Simulation summary

Compound & Space group & System & Functional & Volume [Å³/atom] \\
\hline
In4PdCa & Cmcm & - & DFT (PBEsol) & 22.9 \\
Bi3ScSb2Te9 & P3m1 & -0.5% uniaxial strain along [11-20] & HSE06+D3 & 33.0 \\
Y3Al3Ta2O14 & C2 & - & DFT (PBEsol) & 13.6 \\
CsTlPdSe2 & Imm2 & - & r2SCAN meta-GGA & 30.9 \\